Computed values

FeS2Ti in P-3m1 was studied in GGA-PBE, where its magnetic moment per atom equals 0.55 μB per atom.
YGaAl2O6 in R32 was studied in HSE06@PBE, where its calculated band-gap energy equals 4.40 eV.